First-principles data

FeNi3Pt4 (space group I4/mmm); DFT-r2SCAN (remark: doubtful: it includes the strain energy of another functional's geometry); heat of formation -0.21 eV/atom
B2 PdAl; DFT-PBEsol; DOS near E$_F$ (about ±0.2 eV) 0.318 states/eV per atom; average band velocity magnitude at E$_F$ 9.759 10⁵ m/s; Voigt–Reuss–Hill shear modulus 55.52 GPa; VRH-averaged elastic modulus E 150.3 GPa; c$_{11}$ 207.6 GPa; c$_{12}$ 153.2 GPa